the reaction Ru(dmpd)2* → Ru(dmpd)* + dmpd* on Ru(0001) precovered with 3.8 NH per nm², 1.59 nm² cell, dmpd: 2,4-dimethylpentadienyl
functional: harmonic transition-state theory on r2SCAN+rVV10//rev-vdW-DF2
remark: the same calculation in rev-vdW-DF2 missed its lab check on clean surfaces' barriers; the path may rise further; any barrier to entering the layer is left out; only an estimate, as no saddle converged; may be too fast, as any rise to the separated fragments isn't counted
log10 of the probability of reaction per impinging gas molecule at 300 °C, provided the layer does not block it: 0.0